Computed values

crystal	case	method	remark	Mn–V pair migration energy along [-101] (Cu sites) [eV]	Mn–V pair migration energy along [1-21] (Cu sites) [eV]
interfacial diffusion of Mn along the N-terminated Cu(111)–TiN(111) coincidence boundary	matched at 4:3 surface cells, rotated by 30°, TiN strained by -2.4% and -2.4%	RPBE	the same calculation in r2SCAN missed its lab check; an idealized interface	0.80	0.80